DFT results

| Compound | Space group | Method | Result |
|---|---|---|---|
| Ti3In2Pb | Pmma | r²SCAN | density 8.07 g/cm³; energy above competing phases 55 meV/atom; cohesive energy 3.77 eV/atom; states at Fermi level 0.43 per eV per atom |
| CuLiO2 | #62 | r²SCAN | volume 9 Å³/atom |
| Pt2RbRhSe6 | #162 | r²SCAN+rVV10 | shear modulus 16 GPa; Young's modulus 42 GPa |
| IP2STi3 | #156 | r²SCAN+D4 | bulk modulus 57 GPa |
| MgNi2O4 | #51 | r²SCAN+U | formation energy -1.6 eV/atom |
| GePtTh | #194 | r²SCAN | mean energy of a set of vacancies 1.99 eV |
| pyrochlore Ir2La2O7(1 1 1) slab | - | r²SCAN | surface energy 1.1 J/m2 |
| NiSi2Y | #63 | r²SCAN | magnetic moment 0.0 μB/atom |
| NiZnAs | P-43m | r²SCAN | shear modulus 49 GPa; Young's modulus 130 GPa |
| SiSnSr2Zn2 | #59 | r²SCAN | shear modulus 37 GPa; Young's modulus 89 GPa |
| Ba3DyO9Ru2 | #194 | r²SCAN | bulk modulus 132 GPa |
| Ag2Ga3Mg2NaS8(1 1 0) slab | #81 | r²SCAN | surface energy 0.5 J/m2 |
| PtZrO4 | P-421m | r²SCAN | formation energy -2.1 eV/atom |
| B2Co3Sc | #191 | PBEsol | bulk modulus 243 GPa |
| La16O64RhTi14Tl16V | #99 | r²SCAN+U+rVV10 | formation energy -2.9 eV/atom |
| ordered InAs0.5P0.5 | #122 | HSE06 | calculated least direct gap 0.84 eV; calculated band gap with spin-orbit coupling 0.76 eV |